vdW-DF-C09 run on Al₂GaF₉ (space group P4/mmm), uniaxial strain ∥ [110]: -1% finished: calculated Eg = 4.94 eV